First-principles data

## GeS4Si [No. 164]
WC results
calculated energy gap: 0.48 eV